Computed values

r2SCAN+D3(BJ) gives ordered In0.5Al0.5P0.5Sb0.5 [R3m, No. 160] a V/N of 27.1 Å3/atom.

MACE-MPA-0 (machine-learned potential) gives Ba2SrTi3O9 [Pmm2] (+1% uniaxial strain along [010]) a V/N of 13.1 Å3/atom.